Computed values

Compound & Space group & Case & Functional & Volume per atom [Å³/atom] \\
\hline
Sn₂HgCdAg₄S₄Se₄ & P1, triclinic & at 1 GPa & PET-MAD-S 1.6+D3(BJ) (machine-learned potential) & 25.2 \\
Ir₂TiWO₈ & Cmm2, orthorhombic & under biaxial strain of +0.5% in the (100) plane & GGA-PBEsol & 10.9 \\
CaSr₂Cl₆ & C2/m, monoclinic & - & r²SCAN & 28.1 \\
MgHg2Te3 & Cc & - & r²SCAN & 34.9 \\
NiPtFe₄ & P6/mmm, hexagonal & - & GGA-PBEsol & 11.4 \\
Cu₂ScLuO₂Se₂ & P4mm, tetragonal & - & SevenNet-l3i5 (machine-learned potential) & 15.6 \\
InAgAu₂ & I4/mmm, tetragonal & - & GGA-PBEsol & 17.8 \\
Sr₂Cs₂PAs & P4mm, tetragonal & - & GGA-PBEsol & 38.7 \\
Pb3CdSnTe5 & R3m & -0.8% biaxial strain in the (0001) plane & r²SCAN & 32.7 \\
InBa₂O₃F & P4/nmm, tetragonal & - & GGA-PBEsol & 17.1 \\
C₃F₅AuClN & P2₁/m, monoclinic & - & rVV10 & 15.7 \\
SnBiCu₆ & P6̄m2, hexagonal & - & HISS & 15.1 \\